{"compound": "B3As2Sb", "space_group": "Imm2", "method": "PBE", "bulk modulus [GPa]": 118}
{"compound": "tetragonal WRe₃", "space_group": "P4/mmm", "method": "PBE", "atomic volume [Å³ per atom]": 15.3}